## BiNaRb<sub>2</sub>Br<sub>6</sub> (space group P2<sub>1</sub>/c)
r2SCAN+rVV10 results
hole mass (at 10° from the normal to the ab plane): 5.1 m_e
hole mass (at 10° from a): 9.4 m_e
hole mass (along b): 10 m_e

## L12 AgPd<sub>3</sub>
r2SCAN results
nearest neighbours (Pd–Ag): 2.80 Å
nearest neighbours (Pd–Pd): 2.80 Å

## Nb3W4Cr (space group P4/mmm)
r2SCAN results
reflectance (450 nm): 55 %
reflectance (550 nm): 61 %
reflectance (633 nm): 62 %
reflectance (650 nm): 62 %

## MnPuO4(OH)2 (space group Cm)
r2SCAN+U results
energy above hull: 187 meV/atom
density: 5.84 g/cm³

## Ca2RuZn3 (space group R-3m)
r2SCAN results
elastic constant (C11): 113 GPa
elastic constant (C12): 42.7 GPa
elastic constant (C13): 62.9 GPa
elastic constant (C33): 137 GPa
elastic constant (C44): 36.5 GPa
elastic constant (C14): 12.9 GPa

## InMgSc (space group P6<sub>3</sub>/mmc)
r2SCAN results
interband ε2 (3 eV): 17
interband ε2 (5 eV): 6.6

## Ca4Bi2Te (space group I-42d)
r2SCAN+rVV10 results
mean electron effective mass: 1.50 electron masses

## IrV<sub>2</sub>Ti (space group F-43m)
r2SCAN results
formation energy: -0.6 eV per atom

## DyRhGe2 (space group Immm)
r2SCAN results
mean Bader charge (Dy): 1.63 e
mean Bader charge (Rh): -1.03 e
mean Bader charge (Ge): -0.30 e

## Re<sub>2</sub>CaO<sub>8</sub> (space group P-3m1)
r2SCAN+rVV10 results
bulk modulus: 28 GPa

## Be<sub>3</sub>Ni<sub>2</sub>Co (space group Cmmm)
r2SCAN results
interband ε2 (0.5 eV): 26
interband ε2 (0.75 eV): 28
interband ε2 (1 eV): 31
interband ε2 (1.25 eV): 30
interband ε2 (1.5 eV): 26
interband ε2 (2 eV): 21

## Ti4C3Bi (space group R-3m)
r2SCAN results
remark: elastically unstable
density: 6.91 g/cm³

## BaLaSi (space group Pnma)
r2SCAN results
states at the Fermi level: 0.52 per eV per atom

## IrCoSe<sub>6</sub> (space group P-1)
r2SCAN results
states at Fermi level with spin-orbit coupling: 0.07 per eV per atom

## BeCe<sub>2</sub>S<sub>4</sub> (space group P2<sub>1</sub>/m)
r2SCAN shifted to the HSE06 gap results
calculated onset above band gap: 0.42 eV
onset of direct absorption at 10 per μm: 3.97 eV
direct absorption at 589 nm: 2.6 per μm
efficiency of an ideal solar cell 0.5 μm thick by direct absorption: 17.0 %

## PbTlFr (space group Cm)
r2SCAN results
formation energy: -0.2 eV per atom